Simulation summary

- bixbyite In2O3 (space group Ia-3), interstitial O, charge -1, spin 1/2, about C1 symmetry: r2SCAN on HSE06 geometries (remark: this charge is never the stable one) total spin-up minus spin-down population of the In atoms -0.01 electrons, total spin-up minus spin-down population of the O atoms 1.01 electrons